Ag2I4S [No. 87] by DFT-PBEsol (remark: without LO-TO splitting) -> maximum zone-center phonon frequency (no LO-TO splitting) 176 1/cm
Sn3Te2I2 [C2/m] by DFT (r2SCAN) -> computed E_g 0.80 eV